DFT results

According to LAK, Ir7Sn in Fm-3m (remark: doubtful: it includes the strain energy of another functional's geometry) has a formation enthalpy of 0.02 eV per atom.